DFT results

When the dissociation of adsorbed CH3CH2OH into adsorbed CH3CHOH and H on O-precovered Mo(110) (10.7 O atoms per nm²) (surface cell area 1.12 nm²) is calculated with harmonic transition-state theory on rev-vdW-DF2 (remark: this method missed its lab check on clean surfaces' barriers; the layer has a lower arrangement that the search missed), the log10 k_fwd (s⁻¹) at 200 °C is 0.8, the log10 k_fwd (s⁻¹) at 300 °C is 2.7 and the log10 k_fwd (s⁻¹) at 400 °C is 4.1.

We ran harmonic transition-state theory on optB88-vdW//rev-vdW-DF2 on the reaction CH3CH2OH* → CH2CH2OH* + H* on Ru(0001) precovered with 1.9 (MeCp) per nm² (1.59 nm² cell) (remark: the same calculation in rev-vdW-DF2 missed its lab check on clean surfaces' barriers) and found that its log10 k_fwd (s⁻¹) at 200 °C is 2.7, its log10 k_fwd (s⁻¹) at 300 °C is 4.3, its log10 k_fwd (s⁻¹) at 400 °C is 5.5 and its log10 of the reverse rate constant in s⁻¹ at 300 °C, per site at unit coverages is 3.8.